Compound	System	Theory	Remark	Size of the quadrupole coupling C_Q of ¹¹⁵In (mean over 34 sites where that is In) [MHz]	Size of the quadrupole coupling C_Q of ¹¹⁵In (lowest of 34 sites where that is In) [MHz]	Size of the quadrupole coupling C_Q of ¹¹⁵In (highest of 34 sites where that is In) [MHz]	Scatter (1σ) of the size of the quadrupole coupling C_Q of ¹¹⁵In (over 34 sites where that is In) [MHz]	Size of the quadrupole coupling C_Q of ¹¹⁵In (mean over the 8 sites where it's bonded to 3 O) [MHz]	Size of the quadrupole coupling C_Q of ¹¹⁵In (mean over the 16 sites where it's bonded to 4 O) [MHz]
amorphous In-Ga-Zn oxide (In:Ga:Zn = 2:1:2)	metal with a share of the trapped electrons at interstitial H (charge -1; with two electrons trapped on metals)	LAK on r2SCAN geometries	such values missed their lab check, which had only other elements; a learned potential made the glass; most sites may ionize in a larger cell; some sites aren't minima in HSE06; most sites include a lasting rearrangement of the glass; most sites are probably less stable than at charge +1	280	109	432	81	347	256